DFT results

[r²SCAN+U] NaYPuCl6 (P-31c): net spin moment = 0.7 μB/atom